r2SCAN+D3(BJ) gives orthorhombic silicon(IV) selenide (under 0.5 GPa) a change in volume of -3.608 %. r²SCAN predicts that tetragonal LiCd2GaTe4 [I-42m, tetragonal] (under 1.5 GPa) has a change in volume of -3.937 %. r²SCAN predicts that trigonal ScCu2GaO4 [P-3m1, trigonal] (under 8 GPa) has a change in volume of -4.761 %. r²SCAN gives tetragonal SrPbP [P4/nmm, tetragonal] (under 4.5 GPa) a change in volume of -8.518 %.